Simulation summary

With RPBE on rescaled PBEsol geometries, we obtain for H atom adsorption on the (111) surface of cubic Al (aluminum) (Fm-3m) (unreconstructed, with the B step (close-packed, with a triangular microfacet), on the vicinal (332) surface with terraces 13.1 Å wide, one H per 8.5 Å of step, with H in the terrace's middle, in an hcp hollow, bonded to 3 Al of the terrace) (remark: not checked against measurements) a relative energy ΔE with respect to the most favorable terrace site of 0.15 eV.

Calculations on the aqueous cleavage of the Si-C bond of Si(OH)3-CH3 (a cluster model of a low-k organosilicate) by HF (1 further explicit water, etchant at 1 mol/L, associative path) with DLPNO-CCSD(T)/CBS//B3LYP-D4 plus ωB97M-V/SMD solvation (remark: this method missed its lab check) yield a Gibbs free energy barrier at 25 °C (largest rise from the reactants or any preceding minimum) of 175.4 kJ/mol and a base-10 logarithm of the per-bond Eyring rate in s⁻¹ at 25 °C and an etchant concentration of 1 mol L⁻¹ of -17.9.

With LAK on r2SCAN geometries, we obtain for a Ga atom (bonded to 4 O; 3.99 Å from the defect) at an O vacancy (charge +2; the missing O was bonded to 2 Ga and 1 Zn; nearest metals Ga at 2.1 Å, Ga at 2.4 Å, Ga at 2.8 Å, Ga at 3.0 Å and Zn at 3.2 Å) in amorphous 1:4:1 indium-gallium-zinc oxide (remark: such values missed their lab check; a learned potential made the glass) a quadrupole interaction constant C_Q of the ⁷¹Ga nucleus of -17.2 MHz.

With LDA + Kubo-Greenwood on PBEsol geometries, we obtain for Ni randomly substituted for Al in cubic Ni3Al (trinickel aluminide) (Pm-3m) (2.9 per 100 lattice sites, or 12% of the Al sites, begun with parallel moments, atoms at rest, averaged over directions) (remark: the extrapolation to zero broadening is over 20% unsure; spin-orbit coupling, which is left out, would probably raise it; functionals differ widely on it; any ferromagnetism of this host is weak, and may not be real) a residual electrical resistivity of the up-spin subband alone (initial moments taken as spin up) of 82 μΩ cm and a residual resistivity ρ_↓ of the spin channel antiparallel to the initial magnetic moments of 82 μΩ cm.

With r2SCAN on HSE06 geometries, we obtain for Ni in an interstitial position next to In on a lattice site (Ni(i)–In(Si)) in diamond cubic silicon (charge 0, spin 1/2, about Cs symmetry, nucleus: Si with 4 Si at 2.34 to 2.36 Å, 4.51 Å from the atom with the most spin, mean of 2 alike) (remark: rough, as it's sensitive to the k-mesh; the isotropic part lacks core polarization) a ²⁹Si isotropic hyperfine coupling constant of -5.33 MHz and an anisotropic ²⁹Si hyperfine constant b (A∥ = a + 2b) of -2.29 MHz.

With LAK on r2SCAN geometries, we obtain for a Ga atom (bonded to 5 O; 3.97 Å from the defect) at an O vacancy (charge +2; the missing O was bonded to 2 Ga and 1 Zn; nearest metals Zn at 2.1 Å, Ga at 2.4 Å, Zn at 2.9 Å, Ga at 2.9 Å and In at 3.1 Å) in amorphous InGaZnO4 (remark: such values missed their lab check; a learned potential made the glass) a quadrupole interaction constant C_Q of the ⁷¹Ga nucleus of -23.0 MHz.

With LAK on r2SCAN geometries, we obtain for an O atom (bonded to 1 Ga and 2 Zn; 3.12 Å from the defect) at an O vacancy (charge +2; the missing O was bonded to 1 Ga and 3 Zn; nearest metals Ga at 2.0 Å, Zn at 2.1 Å, Zn at 2.6 Å, Zn at 2.7 Å and Ga at 3.2 Å) in gallium zinc oxide (amorphous, 1 Ga per 5 Zn) (remark: such values missed their lab check; a learned potential made the glass; the sign means little, as η is near 1) a nuclear quadrupole coupling constant C_Q of ¹⁷O of 2.51 MHz.

With PBEsol on HSE06 geometries, we obtain for a Mo-for-Si substitution (MoSi) in 4H-silicon carbide (4H polytype, charge -1, spin 3/2, on the quasi-cubic site of Si, about Cs symmetry, nucleus: Mo with 4 C at 2.05 to 2.09 Å, part of the defect and with the most spin) a net spin within the atom's Voronoi cell of 1.685 electrons.

Calculations on a supported Ru_3 cluster on bare InP(110) (lowest form found, including any reaction with the surface) with r2SCAN+rVV10 (remark: an atom lies within the surface; it reacts with the surface, and a lower structure may well be missing) yield a q_B(cluster) of -0.38 e.

With r2SCAN molecular dynamics, we obtain for one impact of a neutral 75 eV Ar atom on fluorinated m-HfO2(-111) slab with F coverage of 18.3 nm⁻² (incident along the normal, aimed at a point 0.1 Å from the middle of the widest gap between the top atoms, on a line that passes 1.73 Å from F 1.0 Å above the top and 1.85 Å from F 0.3 Å above the top, slab at 0 K) (remark: one trajectory, not a mean) a maximum depth d_max of Ar below the topmost host atom (negative above it) of -0.65 Å, a r_min(projectile–F) over the trajectory of 1.51 Å, a r_min(projectile–Hf) over the trajectory of 1.31 Å, a r_min(projectile–O) over the trajectory of 1.87 Å, a maximum O recoil energy in the slab of 1.44 eV and a maximum Hf recoil energy in the slab of 27.76 eV.

Calculations on an In atom (bonded to 6 O at 2.09 to 2.24 Å) in indium gallium oxide (amorphous, 3 In per 1 Ga) (defect-free, quenched sample 8) with r2SCAN with semicore states (remark: such values missed their lab check, which had only other elements; a learned potential made the glass) yield a ¹¹⁵In quadrupolar coupling constant C_Q of -177 MHz.

With HSE06 on r2SCAN geometries, we obtain for the nearest metal to an H on metal at an O vacancy holding two H (charge 0) in indium gallium oxide (amorphous, 2 In per 1 Ga) (remark: such values missed their lab check; a learned potential made the glass; some sites aren't minima in HSE06; some sites include a lasting rearrangement of the glass) a magnitude of the ⁷¹Ga quadrupole coupling constant C_Q, averaged over 9 sites where the metal is Ga of 19.0 MHz, a lowest absolute value of e²qQ/h (C_Q) for ⁷¹Ga among 9 such sites occupied by gallium of 7.1 MHz, an absolute ⁷¹Ga C_Q (highest of 9 sites where that metal is Ga) of 36.2 MHz, a 1σ spread of the ⁷¹Ga NQCC (C_Q, absolute value) across 9 Ga-occupied sites of 9.1 MHz, a mean absolute value of the quadrupole coupling C_Q of ⁷¹Ga at the 5 sites bonded to 3 O atoms and 1 H atoms of 18.4 MHz and a mean absolute value of the quadrupole coupling C_Q of ⁷¹Ga at the 4 sites bonded to 4 O atoms and 1 H atoms of 19.8 MHz.

Calculations on diffusion of the F interstitial or interstitialcy along the Σ7 (21-30) twin boundary in WC-type TaN with GGA-PBEsol (remark: not checked against measurements) yield a point-defect segregation energy from bulk TaN (negative if exothermic) of -4.07 eV.

Calculations on the etch step *GeCl2 + HCl(g) → *GeCl2-Cl + H (on 1 O) (HCl splitting its H-Cl bond; once the site has reacted with 2 HCl) on bare (110) surface of rutile GeO2 (1.07 nm² cell) with r2SCAN+rVV10 (remark: not checked against measurements; an adsorbed atom ends beneath the surface; other bonds change too; sensitive to the slab's thickness) yield an E_product,min − E_reactants for the same dissociation, product bonding not necessarily as written of -1.09 eV.

Calculations on an O atom (bonded to 2 In and 2 Zn; 3.82 Å from the defect) at interstitial H (charge -1; as a hydroxyl; nearest metals Zn at 2.4 Å, Zn at 2.4 Å, Zn at 2.4 Å, Zn at 2.4 Å and In at 2.5 Å) in amorphous In-Zn oxide (In:Zn = 1:2) with HSE06 on r2SCAN geometries (remark: such values missed their lab check; a learned potential made the glass; it may ionize in a larger cell; metals trap two of the electrons, and in HSE06 such forms are almost never as stable as charge +1) yield a nuclear quadrupole coupling constant C_Q of ¹⁷O of -2.41 MHz.

Calculations on a surface F atom (bonded to Hf of the adsorbate; accepting 2 H bonds from N; 0.7 Å above the adsorbate-free surface's top heavy atom) beside reacted HfCp2Me2 (split into C11H13FHf (with F from the slab, with no bond to the surface) and CH3 (on Si)) on (0001) face of beta-Si3N4 with surface densities of 6.0 nm⁻² F and 6.0 nm⁻² NH (coverage 0.67 per nm²) with HSE06 ΔSCF on r2SCAN+rVV10 geometries (remark: its lab check passed, but had no case like this; other products may be lower) yield an E_B(F 1s) (adsorbate-free surface E_vac = 0, calibrated to one experimental line) of 689.66 eV.